Computed values

r²SCAN+rVV10 with HSE06 band edges run on tetragonal Ba₂HfS₄(110)/tetragonal CuInSe₂(101) interface finished: valence offset (film less substrate) = -1.19 eV, conduction offset (film less substrate) = -0.313 eV
r²SCAN+rVV10 with HSE06 band edges run on trigonal ZrS₂(0001)/trigonal MgO₂H₂(0001) interface finished: valence offset (film less substrate) = -0.272 eV, conduction offset (film less substrate) = -5.14 eV
r²SCAN+rVV10 with HSE06 band edges run on trirutile ZnSb₂O₆(101)/rhombohedral Al₂O₃(011̄2) interface finished: valence offset (film less substrate) = 0.196 eV, conduction offset (film less substrate) = -5.19 eV
r²SCAN+rVV10 with HSE06 band edges run on orthorhombic AlGaN₂(010) [wurtzite (10-10)]/orthorhombic Zn₂SnO₄(101) [spinel (111)] interface finished: valence offset (film less substrate) = 0.813 eV, conduction offset (film less substrate) = 2.39 eV
r²SCAN+rVV10 with HSE06 band edges run on orthorhombic Ca₃AsN(001)/tetragonal SnO₂(110) interface, fit 2 finished: valence offset (film less substrate) = 3.16 eV, conduction offset (film less substrate) = 1.93 eV
r²SCAN+rVV10 with HSE06 band edges run on orthorhombic MoO₃(100)/cubic GaAs(110) interface finished: valence offset (film less substrate) = -3.15 eV, conduction offset (film less substrate) = -1.26 eV
r²SCAN+rVV10 with HSE06 band edges run on tetragonal CuGaS₂(110)/monoclinic Lu₂WO₆(001) interface finished: valence offset (film less substrate) = 2.71 eV, conduction offset (film less substrate) = 0.147 eV
r²SCAN+rVV10 with HSE06 band edges run on cubic NaBr(100)/hexagonal Na₃P(0001) interface finished: valence offset (film less substrate) = -3.38 eV, conduction offset (film less substrate) = 0.804 eV
r²SCAN+rVV10 with HSE06 band edges run on R-3m NiBr2(0001) on P63/mmc WSe2(0001) finished: valence offset (film less substrate) = -2.01 eV, conduction offset (film less substrate) = -0.141 eV
r²SCAN+rVV10 with HSE06 band edges run on tetragonal Cu₂WS₄(001)/cubic ZnSe(100) interface finished: valence offset (film less substrate) = -1.34 eV, conduction offset (film less substrate) = -1.38 eV
r²SCAN+rVV10 with HSE06 band edges run on orthorhombic Sr₂Ge(001)/rock-salt LiI(100) interface finished: valence offset (film less substrate) = 3.21 eV, conduction offset (film less substrate) = -0.973 eV
r²SCAN+rVV10 with HSE06 band edges run on cubic K₂O(110)/TiO₂(110) (P4₂/mnm) interface finished: valence offset (film less substrate) = 1.55 eV, conduction offset (film less substrate) = 1.39 eV